| compound | case | theory | remark | core-level Zn 2p3/2 binding-energy shift (relative to the substrate's own line) [eV] |
|---|---|---|---|---|
| hydroxyl-terminated wurtzite ZnO(0001) with bridging OH at a surface density of 5.6 nm⁻² | surface Zn atom (bonded to 3 O, and to O of the adsorbate; 1.2 Å below the adsorbate-free surface's top heavy atom) beside the adsorbed product of the step O-Sn(NMe2)3* + H2O → O-Sn(NMe2)2(OH)* + HNMe2 (earlier: Sn(NMe2)4 binds at O-H and loses NMe2 as HNMe2), surface coverage 0.92 nm⁻² | HSE06 ΔSCF on r2SCAN+rVV10 geometries | its lab check passed, but had no case like this; the slab has an unscreened polarization field; the slab's own field lowers the top's lines by roughly 0.2 eV against the substrate's; the product may have lower forms | 0.11 |